r2SCAN meta-GGA predicts that Ba₂TbWO₆ (space group Fm3̄m) (remark: 4f moments left out; the magnetic order is undecided) has a net magnetic moment of 0.00 μB/atom.
rev-vdW-DF2 predicts that Bi₂SbTe₃ (space group P3̄m1) has a net magnetic moment of 0.00 μB/atom.
r2SCAN meta-GGA predicts that Sc2C (space group R-3m) (remark: the magnetic order is undecided) has a net magnetic moment of 0.06 μB/atom.
r2SCAN meta-GGA predicts that Cu₂B₂Te₃Se (space group C2) has a net magnetic moment of 0.00 μB/atom.